We ran r2SCAN meta-GGA on the (V$_{P}$–V$_{In}$) defect complex in zinc blende InP (charge -2, atom: P with 3 In at 2.52 to 2.53 Å, 2.2 Å from the defect) and found that its net Bader charge on P in the ground state is -0.70 e and its defect-induced change in the Bader charge on phosphorus is 0.12 e. When P$_{O}$ in monoclinic HfO$_{2}$ in P2$_{1}$/c (charge +1, on the O site with 3 Hf at 2.04 to 2.14 Å, atom: P with 1 O at 1.78 Å and 3 Hf at 2.48 to 2.56 Å, part of the defect) is calculated with r2SCAN meta-GGA, the net Bader charge on P in the ground state is -0.27 e.